Calculated properties

- orthorhombic CeAu4Si2 (cerium gold silicide) (Cmmm), -1.5% biaxial strain parallel to (100): DFT-PBE maximum distance from Si to its first-shell neighbors 2.535 Å, strain perpendicular to the (100) plane 1.594 %
- rhombohedral Ge5S2Se3 (R-3m): PET-OMat-S (machine-learned potential) elastic stiffness coefficient c44 49.44 GPa